Crystal  Symmetry  System  Theory  Remark  Result
hydroxylated m-ZrO2(-111) with 4.5 bridging OH/nm²  -  reaction O-H* + MoOF4 → O-MoOF3* + HF, at a gas pressure of 10 Pa, in a 1.33 nm² simulation cell  transition-state theory on HSE06-D3(BJ)//r2SCAN+rVV10  r2SCAN+rVV10 missed its lab check on sticking probabilities; a lower path may exist; includes a rearrangement of the surface  Arrhenius activation energy of the surface reaction starting from the adsorbed state at 250 °C 0.74 eV; log10[k(250 °C)/s⁻¹] for the adsorbed precursor state reacting 5.8
a-Al2O3/a-InGaZn4O7 stack  -  Al atom (bonded to 6 O at 1.83 to 2.03 Å; 2.1 Å into the amorphous Al2O3 from the interface) in a stack  HSE06 ΔSCF  atoms' shifts narrowly missed their lab check; one small model of the interface; the frozen core made Al's shifts 12% off in test molecules  Al 2p core-level shift with respect to the mean binding energy in the a-Al2O3 interior 0.60 eV
gas-phase ion-pair formation e⁻ + Ti(C5Me5)(OMe)3 → Ti(C5Me5)(OMe)2⁺ + OCH3⁻ + e⁻  -  -  B2GP-PLYP-D3(BJ)//ωB97X-D3(BJ)  not checked against measurements  E_th (thermochemical, 0 K) 8.02 eV
Al3Pd2  P-3m1  off-center O_Pd  RPBE + defect scattering theory  not checked against measurements  average residual resistivity per at.% over crystal directions, dilute limit 21.2 μΩ cm per at.%
the aqueous oxidation of the Si-Sn bond of SiH3-SnH3 (a cluster model of SiGeSn) by peracetic acid  -  3 further explicit waters, etchant at 1 mol/L, one-step oxidation  PBE0-D3(BJ)/SMD//B3LYP-D4  this method missed its lab check  Gibbs free energy of the reactant complex relative to the separated reactants at 25 °C 24.1 kJ/mol; Gibbs energy of the transition state relative to the separated reactants (Si-O forms, Sn-O forms, Si-Sn breaks, O-O breaks and 2 H transfers, 25 °C) 93.7 kJ/mol; ΔG_PC relative to isolated reactants (T = 25 °C) -385.5 kJ/mol
tantalum heminitride (Ta2N)  P-3m1  (10-11) single crystal, in-plane transport perpendicular to [-12-10], fully diffuse surface scattering (p = 0)  r2SCAN + a Boltzmann size-effect model  not checked against measurements; its bulk resistivity comes from a calculation that missed its lab check  resistivity at 295 K for a film thickness of 5 nm 21.8 μΩ cm; resistivity at 295 K for a film thickness of 10 nm 18.3 μΩ cm; resistivity at 295 K for a film thickness of 20 nm 16.5 μΩ cm
Ta(NH3)Br4*-to-Ta(HBr)(NH2)Br3* step on an ε-TaN(10-11) slab terminated by N atoms  -  -  r2SCAN+rVV10//rev-vdW-DF2  this method puts whole depositions too far uphill  Δ_rE for separately adsorbed species 1.45 eV
GeSb3Zr5  P63/mcm  r²SCAN geometry  r2SCAN+SOC + Boltzmann transport with a constant mean free path  the same calculation in r2SCAN missed its lab check  1/(e·abs(mean R_H)) at 295 K 0.493 ×10²² cm⁻³; Hall-effect mobility at 295 K per nm of carrier mean free path 4.84 cm²/Vs